Computed values

formula & symmetry & theory & distance from indium to the closest atom in its first coordination shell [Å] & maximum distance from In to its first-shell neighbors [Å] \\
\hline
In2Ga2S5Se & C2 & hybrid DFT (HSE06) & 2.516 & 2.759 \\
SrIn2I4 & C2/m & DFT (r2SCAN) & 3.283 & 4.183 \\